According to PET-OMAD-S (machine-learned potential), RbLi3I4 (space group Pm-3m) has an incompressibility of 18 GPa.
According to DFT-PBEsol, rock salt caesium fluoride (biaxially strained by -1% in the (001) plane) has a me* of 0.40 m_0.
According to DFT-PBEsol, B1 magnesium selenide (+3% uniaxial strain parallel to [110]) has a volume of 20.6 Å^3/atom.
According to DFT-r2SCAN, NiMoWNb (space group F-43m, #216) has an incompressibility of 241 GPa.